Computed values

## step in which adsorbed CH2 and adsorbed O react to give adsorbed CH and adsorbed OH on Cu(111)
rev-vdW-DF2 results
C-H bond length in the transition state (breaking bond): 1.42 Å
H–O distance in the transition state, forming bond: 1.24 Å
modulus of the imaginary harmonic frequency of the transition structure on a rigid slab: 1551 cm⁻¹
Q_ads^TS (Bader, net): -1.24 e
zero-point energy correction to the forward activation energy: -0.12 eV

## hydroxylated monoclinic ZrO2(-111), with 4.5 bridging OH per nm², reaction O-H* + HfCl4 → O-HfCl3* + HCl (first ligand exchange), 1.33 nm² cell
r2SCAN+rVV10 results
remark: a more strongly bound state lies off this path
ΔE_ZPE of the intrinsic activation barrier (adsorbed state → TS): -0.03 eV
change in the pre-reaction adsorption energy on including ZPE: 0.04 eV

## Mo_Al in the topmost plane of θ-CuAl2(001) (Al termination), Mo relaxes off the site
BEEF-vdW on rescaled rev-vdW-DF2 geometries results
remark: the same calculation in rev-vdW-DF2 missed its lab check on pure metals; run without spin, though it may be magnetic
Mo_Al defect formation energy with chemical potentials from solid Mo and solid Al: 1.07 eV
seg. energy (ref. like site at depth 4.7 Å, negative favors this site): 0.45 eV

## amorphous indium zinc oxide with an atomic In:Zn ratio of 1:5, In atom (bonded to 5 O at 2.10 to 2.35 Å), defect-free, quenched sample 1
r²SCAN results
remark: such values missed their lab check, which had only other elements; a learned potential made the glass; the sign means little, as η is near 1
¹¹⁵In nuclear quadrupole coupling constant (C_Q): 103 MHz
electric-field-gradient (EFG) asymmetry η: 0.99

## W (110), bare, MoF6 adsorbed on a full inhibitor layer of pyridine (bound by pyridine → C5H4N* + ½ H2; 4.7 per nm²), 1.48 nm² cell
transition-state theory on r2SCAN+rVV10 results
remark: not checked against measurements; each molecule is taken to wait as the bound ion; the adsorbed precursor is ionized, so this holds only at about one per cell; with estimated vibrations
Arrhenius activation energy of molecular desorption at 400 °C: 2.02 eV
log10 of the pre-exponential for desorption of the adsorbed molecule without reaction, in s⁻¹, at 400 °C: 15.3
log10 of the molecular desorption rate constant in s⁻¹ at 250 °C: -4.2
log10 of the molecular desorption rate constant in s⁻¹ at 400 °C: 0.2
log10 of the molecular desorption rate constant in s⁻¹ at 550 °C: 2.9

## polar orthorhombic ZrO2 (space group 29) with cation-site Co at 6.25% and compensating O vacancies on 3.12% of the O sublattice, stress-free, one quasi-random Zr30Co2O62 cell, single domain, axis 1 the long one and 3 along the polarization as counted from fluorite
r²SCAN results
remark: not checked against measurements
C11: 310 GPa
C22: 355 GPa
C33: 367 GPa
C23: 121 GPa
C13: 96 GPa
C12: 118 GPa

## gas-phase dissociative ionization e⁻ + AlCl2(SMe) → AlCl(SMe)⁺ + Cl + 2 e⁻
ωB97M-V//ωB97X-D3(BJ) results
remark: not checked against measurements
0 K thermochemical threshold energy: 12.21 eV

## gas-phase dissociative ionization e⁻ + FeCpCl(CO) → FeCpCl + CO⁺ + 2 e⁻
B2GP-PLYP-D3(BJ)//ωB97X-D3(BJ) results
remark: not checked against measurements; a ground state's spin is unsure
0 K thermochemical threshold energy: 14.34 eV